Compound & Symmetry & System & Theory & Remark & Result \\
\hline
Pt$_7$Rh$_2$ & No. 162 & - & r²SCAN & - & density of states within about 0.2 eV of the Fermi level 1.766 states/eV per atom \\
C$_{18}$H$_8$N$_4$O$_2$ & No. 12 & under 2 GPa & HSE06+D3(BJ) & doubtful & electron effective mass 1.24 electron masses \\
RuMnSi$_4$ & No. 123 & - & MACE-MPA-0 (machine-learned potential) & - & lowest optical phonon at the zone centre (negative if imaginary) 94.87 cm⁻¹ \\
LaIrSn2 & Cmcm & - & optB86b-vdW & doubtful: it includes the strain energy of another functional's geometry & formation energy -0.70 eV per atom \\